Simulation summary

| Crystal | Space group | Theory | Remark | E$_{mix}$ (ref. K$_{2}$ScSbTe$_{4}$ and K$_{2}$ScSbS$_{4}$, both P2/m) [meV per atom] |
|---|---|---|---|---|
| K$_{2}$S$_{2}$SbScTe$_{2}$ | No. 10 | r²SCAN+rVV10 | doubtful: it includes the strain energy of another functional's geometry | 100.8 |